PBE0-D3(BJ) on r2SCAN+rVV10 geometries predicts that the reaction Si-H + HCl → Si-Cl + H2 of one molecule with one Si-H bond in hydrogenated amorphous silicon, with 10% H (modelled as H12Si108) (at one 1.5 Å bond picked as typical, with the attacked Si bonded to H at 1.50, Si at 2.33, Si at 2.35 and Si at 2.48 Å, and the leaving H to 1 Si) (remark: not checked against measurements; a learned potential made the glass; some cells of the glass have a lower form) has a relative energy ΔE of the reactant complex (free gas + empty glass = 0) of 0.59 eV.

r2SCAN+rVV10 gives one H2O molecule in MgSiO₃ (amorphous) (at one cell's bottleneck, in a ring of 1 Mg, 4 Si and 5 O atoms, centred 1.8 Å from the nearest atom of the undisturbed glass, closest contact H to O 1.57 Å, at the transition state) (remark: a learned potential made the glass; bonds of the glass change; for the intact gas, which may also react with the glass; a lower path may be missing) a highest harmonic eigenfrequency of the guest with the glass immobilised of 3710 cm^-1, a 2nd highest harmonic vibrational wavenumber of the guest in the rigid glass of 3330 cm^-1, a 3rd highest harmonic normal-mode frequency of the gas species with the glass network fixed of 1610 cm^-1, a 4th largest harmonic wavenumber of the guest species with the host immobilized of 950 cm^-1, a 5th largest harmonic wavenumber of the guest species with the host immobilized of 670 cm^-1 and a 6th largest harmonic wavenumber of the guest species with the host immobilized of 590 cm^-1.

HSE06 predicts that Pt on Si's site next to interstitial Li in diamond cubic Si [Fd-3m] (charge 0, spin 1/2, about C1 symmetry, nucleus: Si with 4 Si at 2.35 to 2.36 Å, 3.86 Å from the atom with the most spin, mean of 2 alike) (remark: the ground state is unsure) has a site spin magnetisation (Voronoi-cell integration) of 0.033 electrons, a l = 0 projected spin population in the atom's PAW sphere of 0.003 electrons, a local p-channel spin population (PAW-sphere projection) of 0.010 electrons and an integrated d spin density inside the atomic PAW sphere of 0.002 electrons.

PBEsol ΔSCF on r2SCAN+rVV10 geometries gives a surface Pt atom (bonded to 9 Pt, and to O of the adsorbate; 1.1 Å below the adsorbate-free surface's top heavy atom) beside reacted acetic acid (split into C2H3O (on O and Pt) and OH (on Pt)) on p(2×2)-O/Pt(111) (0.25 ML, fcc hollow) (coverage 0.94 per nm²) (remark: other products may be lower) a Pt 4f7/2 core-level binding energy relative to EF (calibrated against one experimental peak) of 71.50 eV and a platinum 4f7/2 core-electron binding energy shift (ΔCEBE) from the same level in the substrate of 0.44 eV.